Compound; Symmetry; System; Functional; Wavenumber below which vibrational modes carry 50% of the heat current [1/cm]; Wavenumber below which vibrational modes carry 90% of the heat current [1/cm]
LuGd7O12; #24; T = 600 K; r2SCAN meta-GGA; 46; 106
Ga3InSb4; #215; T = 300 K; r2SCAN+rVV10; 37; 83